DFT results

Compound; Space group; Case; Method; Remark; Result
dimerized silicon (100)-(2×1) with one Si–H bond per dimer atom; -; reaction Si-H* + TaF5 → Si-TaF4* + HF (ligand exchange on a hydrogen-ended surface), lateral cell size 1.18 nm²; r²SCAN+rVV10; its k-points omit Γ, so the gap may be too wide; "slab HOMO energy vs. vacuum before reaction -5.25 eV; vacuum-referenced LUMO level of the slab prior to the reaction -3.56 eV; vacuum-referenced highest occupied level of the reacted slab once any volatile product has desorbed -5.44 eV"
β-Ga2O3; -; bismuth dopant on a gallium site (Bi_Ga), net charge +1, electron spin 1/2, host Ga site with 6 bonds to O averaging 2.00 Å, symmetry close to Cs; r²SCAN on HSE06 geometries; -; "integrated spin density summed over all Bi sites 0.20 electrons; integrated spin density summed over all Ga sites 0.04 electrons; integrated spin density summed over all O sites 0.76 electrons"
the aqueous cleavage of the Ge-N bond of GeF3-NH2 (a cluster model of the oxidised surface of a nitride of Ge) by HF2⁻; -; 3 further explicit waters, etchant at 1 mol/L, an alternative to the lowest path found, associative path; LC-ωPBE-D3(BJ)/SMD//B3LYP-D4; "this method missed its lab check; rough, as a constrained structure stands in for a saddle"; free energy of activation ΔG_act (25 °C, max. rise from reactants or any prior minimum) 91.8 kJ mol⁻¹
zinc-blende AlAs; F-43m; Be on Al's site next to interstitial H, charge 0, C3v symmetry, local vibrational mode: the 2nd highest of 5, 2-fold degenerate; r2SCAN meta-GGA; -; "deuterium isotopic shift Δν in the harmonic approximation (D substituted for the defect H) -3.8 cm-1; ν(H)/ν(D) (harmonic, H → D at the defect) 1.007"
HfZrO4; Pc; Sr on Hf's site next to Sr on Hf's site, polar orthorhombic phase, Hf and Zr in alternate (001) planes, charge -1, spin 1/2, about C1 symmetry, nucleus: Zr with 7 O at 2.02 to 2.29 Å, 3.99 Å from the atom with the most spin; HSE06 hybrid DFT; "this charge is never the stable one; the isotropic part lacks core polarization"; b(⁹¹Zr) (axial hf coupling, A∥ = a + 2b) -5.81 MHz
Co diffusion along the Σ11 (113)[1-10] symmetric tilt grain boundary in fcc Ir; -; -; RPBE; the same calculation in r2SCAN missed its lab check; "substitutional Co energy relative to the most stable Co site there 0.00 eV; relative energy of the substitutional Co–vacancy pair on Ir sites, referenced to the most stable Co state there 1.35 eV"
wurtzite ZnO; P63mc; Au on Zn's site, net spin 1 μB at charge 0 and 0 μB at charge -1; HSE06 hybrid DFT; -; "ΔQ (0/-1) 3.88 amu^½ Å; largest shift in atomic position between the relaxed 0 and -1 charge states 0.26 Å"
zinc-blende ZnS(110) at 1 ML H2S (one per top Zn), a third of it split into SH and H; -; "C atom (in C2H6Al; bonded to 3 H and Al; one of 2 alike) of the adsorbed product of the step S-H* + AlMe3 → S-AlMe2* + CH4, adsorbed at an areal density of 0.82/nm²"; HSE06 ΔSCF on r²SCAN+rVV10 geometries; "its lab check passed, but had no case like this; the surface is metastable, as it has a lower form; the product may have lower forms"; C 1s binding energy (referenced to the vacuum level of the adsorbate-free surface, calibrated to one measured line) 288.11 eV